r2SCAN meta-GGA predicts that an In atom (neighbours O at 2.10, 2.10, 2.12 and 2.13 Å; nearest metal Zn at 2.77 Å; 2.32 Å from the defect) with the most spin in its sphere at an O vacancy holding one H (charge 0; as H on metal; the missing O was bonded to 2 In and 1 Zn; nearest metals Zn at 1.8 Å, In at 2.2 Å, In at 2.3 Å, Zn at 2.9 Å and Ga at 3.5 Å) in a-InGaZnO (In:Ga:Zn = 2:1:2) (remark: a learned potential made the glass; it may ionize in a larger cell; this form is never the stable one in HSE06) has a N_s↑ − N_s↓ in the atom's PAW sphere of 0.074 electrons, an atomic p spin population (PAW sphere) of 0.057 electrons and a n_d↑ − n_d↓ in the atom's PAW sphere of 0.015 electrons. HSE06 on r2SCAN geometries predicts that an H atom (neighbours Ga at 1.59 Å (which has 4 O); nearest O at 2.53 and 2.57 Å) at an O vacancy with one H 2.3 Å away (charge 0; as H on metal; the missing O was bonded to 3 Ga; the metals nearest to the vacant site are Ga at 1.6 Å, Ga at 1.7 Å, Ga at 1.9 Å, Zn at 3.2 Å and Ga at 3.3 Å) in amorphous Ga-Zn-O with Ga:Zn = 5:1 (remark: a learned potential made the glass; this form is never the stable one in HSE06) has a N_s↑ − N_s↓ in the atom's PAW sphere of 0.003 electrons. r2SCAN meta-GGA gives an O atom (neighbours Ga at 1.84 Å (which has 3 O), In at 2.10 Å (6 O), In at 2.17 Å (5 O); 3.07 Å from the defect) at an O vacancy with one H 2.9 Å away (charge 0; as H on metal; the missing O was bonded to 2 In, 1 Ga and 1 Zn; the metals nearest to the vacant site are Ga at 1.6 Å, In at 2.2 Å, In at 2.3 Å, Zn at 2.4 Å and Ga at 3.2 Å) in a-InGaZnO (In:Ga:Zn = 3:1:1) (remark: a learned potential made the glass; the structure isn't a minimum in HSE06; it may ionize in a larger cell; this form is never the stable one in HSE06) a N_s↑ − N_s↓ in the atom's PAW sphere of 0.005 electrons and an atomic p spin population (PAW sphere) of 0.048 electrons. HSE06 on r2SCAN geometries predicts that a Ga atom (neighbours O at 1.87, 1.87 and 1.89 Å; nearest metal In at 2.95 Å; 1.66 Å from the defect) with the most spin in its sphere at an O vacancy holding one H (charge 0; as H on metal; the missing O was bonded to 1 In and 2 Ga; nearest metals Ga at 1.7 Å, In at 1.9 Å, Ga at 2.3 Å, Ga at 3.3 Å and In at 3.4 Å) in amorphous In-Ga-O with In:Ga = 1:5 (remark: a learned potential made the glass; this form is never the stable one in HSE06) has a N_s↑ − N_s↓ in the atom's PAW sphere of 0.153 electrons, an atomic p spin population (PAW sphere) of 0.109 electrons and a n_d↑ − n_d↓ in the atom's PAW sphere of 0.010 electrons. r2SCAN meta-GGA gives an O atom (neighbours Ga at 1.82 Å (which has 4 O), Zn at 1.93 Å (3 O), Zn at 1.95 Å (4 O); 3.51 Å from the defect) at an O vacancy holding one H (charge 0; as H on metal; the missing O was bonded to 4 Zn; nearest metals Zn at 2.0 Å, Zn at 2.0 Å, Zn at 2.1 Å, Zn at 2.3 Å and Zn at 3.5 Å) in amorphous Ga-Zn-O with Ga:Zn = 1:5 (remark: a learned potential made the glass; it may ionize in a larger cell; this form is never the stable one in HSE06) a N_s↑ − N_s↓ in the atom's PAW sphere of 0.007 electrons and an atomic p spin population (PAW sphere) of 0.048 electrons. LAK on r2SCAN geometries gives an In atom (neighbours O at 2.01, 2.05, 2.09 and 2.09 Å; nearest metal In at 3.27 Å; 6.77 Å from the defect) at an O vacancy holding one H (charge 0; as H on metal; the missing O was bonded to 2 In and 1 Ga; nearest metals Ga at 2.1 Å, In at 2.4 Å, In at 2.8 Å, In at 3.2 Å and In at 3.5 Å) in amorphous In-Ga-Zn oxide (In:Ga:Zn = 10:1:1) (remark: a learned potential made the glass; it may ionize in a larger cell; this form is never the stable one in HSE06) a N_s↑ − N_s↓ in the atom's PAW sphere of 0.006 electrons, an atomic p spin population (PAW sphere) of 0.005 electrons and a n_d↑ − n_d↓ in the atom's PAW sphere of 0.001 electrons. HSE06 on r2SCAN geometries gives a Ga atom (neighbours O at 1.82, 1.87 and 1.89 Å; nearest metal Zn at 2.79 Å; 2.0 Å from the defect) with the most spin in its sphere at an O vacancy (charge +1; the missing O was bonded to 1 In and 2 Ga; nearest metals In at 1.4 Å, Ga at 2.0 Å, Ga at 2.4 Å, In at 3.3 Å and Zn at 3.5 Å) in amorphous In-Ga-Zn oxide (In:Ga:Zn = 2:3:1) (remark: a learned potential made the glass; this form is never the stable one in HSE06) a N_s↑ − N_s↓ in the atom's PAW sphere of 0.073 electrons, an atomic p spin population (PAW sphere) of 0.095 electrons and a n_d↑ − n_d↓ in the atom's PAW sphere of 0.010 electrons. LAK on r2SCAN geometries gives an In atom (neighbours O at 2.12, 2.14, 2.18, 2.21, 2.22 and 2.29 Å; nearest metal In at 3.00 Å; 4.63 Å from the defect) at an O vacancy with one H 3.3 Å away (charge 0; as H on metal; the missing O was bonded to 3 In; the metals nearest to the vacant site are In at 1.6 Å, In at 2.1 Å, In at 2.4 Å, In at 3.1 Å and In at 3.8 Å) in glassy In2O3 (remark: a learned potential made the glass; this form is never the stable one in HSE06) a N_s↑ − N_s↓ in the atom's PAW sphere of 0.003 electrons, an atomic p spin population (PAW sphere) of 0.003 electrons and a n_d↑ − n_d↓ in the atom's PAW sphere of 0.002 electrons. LAK on r2SCAN geometries gives an O atom (neighbours Zn at 1.90 Å (which has 3 O), Zn at 2.00 Å (4 O), In at 2.05 Å (4 O); 2.77 Å from the defect) at an O vacancy with one H 2.7 Å away (charge 0; as H on metal; the missing O was bonded to 1 In and 3 Zn; the metals nearest to the vacant site are Zn at 1.9 Å, Zn at 2.0 Å, In at 2.2 Å, Zn at 2.2 Å and Zn at 3.1 Å) in amorphous In-Ga-Zn oxide (In:Ga:Zn = 5:1:6) (remark: a learned potential made the glass; it may ionize in a larger cell; this form is never the stable one in HSE06) a N_s↑ − N_s↓ in the atom's PAW sphere of 0.006 electrons and an atomic p spin population (PAW sphere) of 0.022 electrons. r2SCAN meta-GGA predicts that an O atom (neighbours In at 2.15 Å (which has 6 O), In at 2.18 Å (4 O), In at 2.20 Å (5 O), In at 2.22 Å (6 O); 3.3 Å from the defect) at an O vacancy with one H 2.5 Å away (charge 0; as H on metal; the missing O was bonded to 3 In and 1 Zn; the metals nearest to the vacant site are In at 2.0 Å, In at 2.4 Å, In at 2.5 Å, In at 2.5 Å and Zn at 3.7 Å) in amorphous In-Zn oxide (In:Zn = 5:1) (remark: a learned potential made the glass; it may ionize in a larger cell; this form is never the stable one in HSE06) has a N_s↑ − N_s↓ in the atom's PAW sphere of 0.005 electrons and an atomic p spin population (PAW sphere) of 0.041 electrons. HSE06 on r2SCAN geometries predicts that a Zn atom (neighbours O at 1.83, 1.96 and 2.04 Å; nearest metal Ga at 2.67 Å; 1.85 Å from the defect) at an O vacancy (charge +1; the missing O was bonded to 2 In, 1 Ga and 1 Zn; nearest metals Zn at 1.9 Å, Ga at 2.0 Å, In at 2.5 Å, In at 2.7 Å and Ga at 3.2 Å) in a-InGaZnO (In:Ga:Zn = 4:1:1) (remark: a learned potential made the glass; the structure isn't a minimum in HSE06; this form is never the stable one in HSE06) has a N_s↑ − N_s↓ in the atom's PAW sphere of 0.027 electrons, an atomic p spin population (PAW sphere) of 0.049 electrons and a n_d↑ − n_d↓ in the atom's PAW sphere of 0.020 electrons. LAK on r2SCAN geometries predicts that a Ga atom (neighbours O at 1.84, 1.88, 1.88 and 1.93 Å; nearest metal Ga at 2.85 Å; 2.32 Å from the defect) at an O vacancy holding one H (charge 0; as H on metal; the missing O was bonded to 1 In and 2 Ga; nearest metals Ga at 1.8 Å, Ga at 2.3 Å, Ga at 3.1 Å, In at 3.4 Å and Ga at 3.5 Å) in a-InGaZnO (In:Ga:Zn = 1:2:1) (remark: a learned potential made the glass; this form is never the stable one in HSE06) has a N_s↑ − N_s↓ in the atom's PAW sphere of 0.003 electrons, an atomic p spin population (PAW sphere) of 0.002 electrons and a n_d↑ − n_d↓ in the atom's PAW sphere of 0.001 electrons.